DFT results

KVSe2 (space group C2/c), (001) surface, 10.4 Å film by DFT (PBEsol) → workfunction 3.88 eV